| formula | case | functional | remark | computed Δ(EC − EV) on doping for the host-like band edges [eV] |
|---|---|---|---|---|
| α-Ga2O3 (R-3c) doped with In on 6.25% of the Ga sites (2.6×10²¹ cm⁻³) | non-SOC calculation, ordered array of neutral impurities, host at its undoped r2SCAN lattice constants | r2SCAN meta-GGA | the same calculation in HSE06 missed its lab check | 0.022 |